Compound	System	Method	Remark	Electron affinity [eV]
BiSbTe3	sheet	PBE0@PBE	doubtful	4.05
Sn₃S₂Te₃Se	freestanding sheet	DFT (LDA)	doubtful	5.39
WMoS₄	freestanding sheet	DFT (LDA)	-	4.40
NiCl₂ (nickel dichloride)	freestanding sheet	hybrid DFT (HSE06)	-	4.02